First-principles data

Mo(NH)(CO)(ad) → MoN(CO)(ad) + H(ad) on β-Mo2N(001) (Mo/N-terminated)
functional: r2SCAN+rVV10//rev-vdW-DF2
remark: this method puts whole depositions too far uphill
reaction energy with each species adsorbed separately: 0.38 eV

amorphous InGaZnO4 of low density (5.24 g/cm³), O atom (of a hydroxyl; neighbours Ga at 1.89 Å (which has 4 O), Zn at 2.02 Å (4 O); H at 0.973 Å; 0.97 Å from the defect) at interstitial H (charge +1; as a hydroxyl; nearest metals Ga at 2.4 Å, Zn at 2.5 Å, Ga at 2.7 Å, Ga at 3.4 Å and Zn at 3.5 Å)
functional: r2SCAN ΔSCF
remark: a learned potential made the glass; without the cell's charged background, about 0.2 eV higher per unit of positive charge
ΔEB(O 1s) with respect to the pristine-film O average: 1.35 eV

amorphous SiO2 of low density, one H2 molecule, at one cell's lowest site, centred 2.75 Å from the nearest atom of the undisturbed glass, closest contact H to O 2.54 Å, at rest
functional: r2SCAN+rVV10
remark: the glass is a bond-switching model
maximum guest harmonic frequency in the frozen-host approximation: 4370 1/cm
2nd highest guest harmonic frequency in the frozen-host approximation: 370 1/cm
guest harm. vib. freq. (3rd highest, glass fixed): 340 1/cm
4th highest harmonic frequency of the guest (host atoms fixed): 240 1/cm
5th highest harmonic frequency of the guest (host atoms fixed): 220 1/cm
6th highest harmonic frequency of the guest (host atoms fixed): 180 1/cm

Cu2O(100) model of the Cu native oxide, with 5.6 bridging OH sites per nm², HfCl4 adsorbed on a full inhibitor layer of bis(dimethylamino)dimethylsilane (bound by SiMe2(NMe2)2 + H* → SiC4H12N* + C2H7N; 1.4 per nm²), in-plane cell area 1.43 nm²
functional: transition-state theory on HSE06-D3(BJ)//r2SCAN+rVV10
remark: not checked against measurements; with estimated vibrations
Arrhenius activation energy for molecular desorption (250 °C): 1.69 eV
log10 of the molecular desorption rate constant in s⁻¹ at 150 °C: -2.6
log10 of the molecular desorption rate constant in s⁻¹ at 250 °C: 1.2
log10 of the molecular desorption rate constant in s⁻¹ at 350 °C: 3.8

gaseous MoO3, name: molybdenum trioxide
functional: CCSD(T)//ωB97X-D3(BJ)
remark: not checked against measurements
vertical electron affinity: 2.85 eV
electron affinity (adiabatic): 3.13 eV
E(neutral) − E(anion) at the anion's equilibrium geometry: 3.23 eV

tungsten carbide WC (space group P-6m2), randomly distributed substitutional Cl on C sites, 24% of C sites, equivalent to 11.8 per 100 total lattice sites
functional: GGA-PBEsol
atomic RMSD from ideal lattice sites: 0.17 angstrom
largest principal strain against the perfect crystal at equal volume (in any cell, uncertain by up to 2 points): 1.2 %

gas-phase dissociative ionization e⁻ + Hf(OMe)4(OH2) → Hf(OMe)4 + H2O⁺ + 2 e⁻
functional: ωB97M-V//ωB97X-D3(BJ)
remark: not checked against measurements
thermodynamic threshold (T = 0 K): 12.91 eV

cobalt silicide CoSi2 (space group Fm-3m), fluorite structure, [111] tension at a constant hydrostatic pressure of 4 GPa, other stress components relaxed, stress and strain relative to the hydrostatic state
functional: r²SCAN
remark: the structure may change to another form before the highest stress
lateral strain in the [1-10] direction at 22.5% elongation: -5.3 %

am-Al2O3 with a surface OH concentration of 7.2 per nm², reacted atomic S (turned into HOS (with OH from the slab, on Al)), adsorbed at a surface density of 0.90 × 10¹⁴ per cm²
functional: r2SCAN on r2SCAN+rVV10 geometries
remark: one small patch, and a learned potential made the glass; the surface is metastable, as it has a lower form; other products may be lower
adsorbate-induced vacuum level shift relative to the adsorbate-free surface: 0.16 eV

the gas-phase dissociative ionization e⁻ + IrCp(py) → IrCp⁺ + pyridine + 2 e⁻, py: pyridine
functional: PBE0-D3(BJ)//ωB97X-D3(BJ)
remark: not checked against measurements
thermodynamic threshold (T = 0 K): 10.05 eV

La-doped wurtzite AlN with La on 16.7% of cation sites, (0001) thin film under +1% biaxial strain, one quasirandom Al40La8N48 supercell, monodomain state
functional: r2SCAN+rVV10
clamped-ion contribution to the piezoelectric constant e33: -0.60 C m⁻²
internal-strain contribution to the piezoelectric constant e33: 1.93 C m⁻²
unrelaxed-ion elastic constant C33: 388 GPa

vacancy of As beside a vacancy of As in free-standing monolayer arsenene (buckled honeycomb)
functional: r2SCAN+rVV10
remark: the carrier is lower when delocalised; a lower state was found; such values missed their lab check
(+1/0) defect level above the top of the valence band: -0.92 eV
(+1/0) defect level below the bottom of the conduction band: 2.84 eV
charge-state transition energy E(+1/0) on the absolute vacuum scale: -6.59 eV